Computed values

1. bixbyite-phase In2O3(111) after hydroxylation, with 3.4 OH/nm² in bridging positions, surface O atom (bonded to 3 In, and to Ga of the adsorbate; 0.4 Å below the adsorbate-free surface's top heavy atom) beside the adsorbed product of the step O-GaEt2* + H2O → O-GaEt(OH)* + C2H6 (earlier: GaEt3 binds at O-H and loses Et as C2H6), adsorbate coverage of 0.56 per nm²: HSE06 ΔSCF on r²SCAN+rVV10 geometries (remark: its lab check passed, but had no case like this; the product may have lower forms) core-level O 1s binding energy (from the vacuum level of the adsorbate-free surface, calibrated to one measured line) 534.31 eV, core-level O 1s binding-energy shift (relative to the substrate's own line) 0.49 eV
2. bare NiSi (010) substrate (Pnma axes, b < a, c), O atom (bonded to C; O-C 1.16 Å; one of 3 alike) of intact adsorbed Ni(CO)4, adsorbate coverage of 0.89 per nm²: RPBE ΔSCF on r²SCAN+rVV10 geometries (remark: its lab check passed, but had no case like this; the thin slab distorts; the surface is metastable, as it has a lower form; partly dissociated, with a bond stretched by over 18%; at best metastable, as a reacted form is lower) core-level O 1s binding energy (from the Fermi level, calibrated to one measured line) 531.90 eV
3. fluorinated w-ZnO(10-10), 11.9 F nm⁻², O atom (in C5H7O2; bonded to C, and to Zn of the surface; accepting an H bond from O) of reacted acetylacetone (enol) (split into C5H7O2 (on Zn) and H (on O)), adsorbate coverage of 0.75 per nm²: r²SCAN ΔSCF on r²SCAN+rVV10 geometries (remark: its lab check passed, but had no case like this; the surface is metastable, as it has a lower form; other products may be lower) core-level O 1s binding energy (from the vacuum level of the adsorbate-free surface, calibrated to one measured line) 537.99 eV, core-level O 1s binding-energy shift (relative to the substrate's own line) 0.81 eV, initial-state part of the O 1s shift (relative to the substrate's own line) -0.19 eV, final-state (screening) part of the O 1s shift (relative to the substrate's own line) 1.00 eV
4. silanol-terminated SiO2 (α-cristobalite, (101) face) with 4.9 single ≡Si–OH sites per nm², surface O atom (bonded to H and Si, and to La of the adsorbate; donating an H bond to O; 0.1 Å above the adsorbate-free surface's top heavy atom) beside intact adsorbed La(iPrCp)3, adsorbate coverage of 0.61 per nm²: r²SCAN ΔSCF on r²SCAN+rVV10 geometries (remark: its lab check passed, but had no case like this) core-level O 1s binding energy (from the vacuum level of the adsorbate-free surface, calibrated to one measured line) 538.65 eV, core-level O 1s binding-energy shift (relative to the substrate's own line) 0.68 eV, initial-state part of the O 1s shift (relative to the substrate's own line) 0.70 eV, final-state (screening) part of the O 1s shift (relative to the substrate's own line) -0.02 eV
5. bare Ti(0001), O atom (in C6H5CoO; bonded to C, and to 3 Ti of the surface) of the adsorbed product of the step CoCp(CO)2 → Co(C5H5)(CO)* + CO*, coverage 0.84 per nm²: RPBE ΔSCF on r²SCAN+rVV10 geometries (remark: its lab check passed, but had no case like this; the product may have lower forms) core-level O 1s binding energy (from the Fermi level, calibrated to one measured line) 532.13 eV
6. bare (110) face of InP, O atom (in O3Ru; bonded to Ru, and to P and In of the surface) of reacted RuO4 (split into O3Ru (on In and P) and O (on In and P)), adsorbate coverage of 0.68 per nm²: PBEsol ΔSCF on r²SCAN+rVV10 geometries (remark: its lab check passed, but had no case like this; other products may be lower) core-level O 1s binding energy (from the vacuum level of the adsorbate-free surface, calibrated to one measured line) 536.63 eV
7. TiO2(001) (anatase, hydroxylated, terminal OH at 4.7 nm⁻²), surface O atom (bonded to H and Ti, and to Ti of the adsorbate; donating an H bond to O; 0.3 Å above the adsorbate-free surface's top heavy atom) beside the adsorbed product of the step O-Ti(OtBu)3* + H2O → O-Ti(OH)(OtBu)2* + tBuOH (earlier: Ti(OtBu)4 binds at O-H and loses OtBu as tBuOH), adsorbate coverage of 0.78 per nm²: PBEsol ΔSCF on r²SCAN+rVV10 geometries (remark: its lab check passed, but had no case like this; the real surface's full reconstruction is left out; the product may have lower forms) core-level O 1s binding energy (from the vacuum level of the adsorbate-free surface, calibrated to one measured line) 536.85 eV, core-level O 1s binding-energy shift (relative to the substrate's own line) 1.17 eV
8. Mo(110)/a-Al2O3/Mo(110) MIM structure with 6.2 added oxygen atoms per nm², O atom (bonded to 4 Al at 1.79 to 2.27 Å; 3.5 Å from the defect's centre; 3.5 Å into the amorphous Al2O3 from the electrode's outer plane) at N on O's site (1.0 Å outside the electrode's outer plane) in a stack: r²SCAN ΔSCF (remark: atoms' shifts narrowly missed their lab check; one small model of the interface; the stack has a lower, rebuilt form; includes a wider rearrangement of the stack; atoms move off their sites; the oxide's binding energies are probably too high) core-level O 1s binding energy (from the Fermi level, calibrated to one measured line) 532.01 eV
9. hydroxylated β-Ga2O3(010), with 5.8 terminal OH and 5.8 bridging OH per nm², surface O atom (bonded to Ga, and to W of the adsorbate; 0.3 Å below the adsorbate-free surface's top heavy atom) beside the adsorbed product of the step O-H* + WF6 → O-WF5* + HF, coverage 0.73 per nm²: HSE06 ΔSCF on r²SCAN+rVV10 geometries (remark: its lab check passed, but had no case like this; the product may have lower forms) core-level O 1s binding energy (from the vacuum level of the adsorbate-free surface, calibrated to one measured line) 537.07 eV, core-level O 1s binding-energy shift (relative to the substrate's own line) 1.31 eV
10. CH3/Si(111) (1 ML, atop), O atom (in HO2Ru; bonded to Ru, and to 2 Si of the surface) of reacted RuO4 (split into HORu (with H from the slab, on C) and 3 × O (on Si)), adsorbate coverage of 0.87 per nm²: r²SCAN ΔSCF on r²SCAN+rVV10 geometries (remark: its lab check passed, but had no case like this; other products may be lower) core-level O 1s binding energy (from the vacuum level of the adsorbate-free surface, calibrated to one measured line) 535.84 eV
11. germanium (100) surface in the 2×1 reconstruction with one hydrogen atom bonded to each dimer atom, O atom (bonded to 2 Ge of the surface) of reacted RuO4 (split into GeHO3Ru (with GeH from the slab, on Ge) and O (on Ge)), adsorbate coverage of 0.78 per nm²: HSE06 ΔSCF on r²SCAN+rVV10 geometries (remark: its lab check passed, but had no case like this; other products may be lower) core-level O 1s binding energy (from the vacuum level of the adsorbate-free surface, calibrated to one measured line) 534.27 eV
12. hydroxylated α-Al2O3(0001) substrate with 5.1 × 10¹⁴ terminal and 5.1 × 10¹⁴ bridging OH groups per cm², surface O atom (bonded to 3 Al; accepting an H bond from O; 2.4 Å below the adsorbate-free surface's top heavy atom) beside intact adsorbed pyridine, adsorbate coverage of 0.73 per nm²: PBEsol ΔSCF on r²SCAN+rVV10 geometries (remark: a bond of the surface opens) core-level O 1s binding energy (from the vacuum level of the adsorbate-free surface, calibrated to one measured line) 536.48 eV, core-level O 1s binding-energy shift (relative to the substrate's own line) -0.03 eV
13. pristine Ir(111), O atom (in C10H9Co2O4; bonded to C; O-C 1.14 Å; one of 2 alike) of reacted dicobalt hexacarbonyl tert-butylacetylene (split into C10H9Co2O4 (on Ir), 2 × CO (on Ir) and H (on Ir)), adsorbate coverage of 0.63 per nm²: r²SCAN ΔSCF on r²SCAN+rVV10 geometries (remark: its lab check passed, but had no case like this; other products may be lower; a charge-transfer final state, so the main line may lie higher) core-level O 1s binding energy (from the Fermi level, calibrated to one measured line) 532.32 eV
14. OH-terminated amorphous Ta2O5 (4.7 OH nm⁻²), surface O atom (bonded to H and Ta, and to Al of the adsorbate; 2.3 Å below the adsorbate-free surface's top heavy atom) beside the adsorbed product of the step O-H* + O-AlEt2* → (O)2AlEt* + C2H6 (earlier: AlEt3 monomer binds at O-H and loses Et as C2H6), adsorbate coverage of 0.79 per nm²: r²SCAN ΔSCF on r²SCAN+rVV10 geometries (remark: its lab check passed, but had no case like this; one small patch, and a learned potential made the glass; the surface is metastable, as it has a lower form; the product may have lower forms) core-level O 1s binding energy (from the vacuum level of the adsorbate-free surface, calibrated to one measured line) 537.09 eV, core-level O 1s binding-energy shift (relative to the substrate's own line) 1.86 eV, initial-state part of the O 1s shift (relative to the substrate's own line) 0.46 eV, final-state (screening) part of the O 1s shift (relative to the substrate's own line) 1.40 eV
15. Mo(110)/a-SiO2/Mo(110) MIM structure with 1.8 added oxygen atoms per nm², O atom (bonded to 2 Si at 1.65 Å with an angle of 123°; 2.9 Å from the defect's centre; 3.3 Å into the amorphous SiO2 from the electrode's outer plane) at C on O's site (1.4 Å outside the electrode's outer plane) in a stack: PBEsol ΔSCF on r²SCAN geometries (remark: atoms' shifts narrowly missed their lab check; one small model of the interface; the stack has a lower, rebuilt form; the oxide's binding energies are probably too high) core-level O 1s binding energy (from the Fermi level, calibrated to one measured line) 531.66 eV
16. hydroxylated monoclinic ZrO2(-111), with 4.5 bridging OH per nm², surface O atom (bonded to H and 3 Zr; donating an H bond to Cl; 0.7 Å below the adsorbate-free surface's top heavy atom) beside intact adsorbed TaCl5, coverage 0.75 per nm²: PBEsol ΔSCF on r²SCAN+rVV10 geometries (remark: its lab check passed, but had no case like this; a bond of the surface opens) core-level O 1s binding energy (from the vacuum level of the adsorbate-free surface, calibrated to one measured line) 536.62 eV, core-level O 1s binding-energy shift (relative to the substrate's own line) 1.79 eV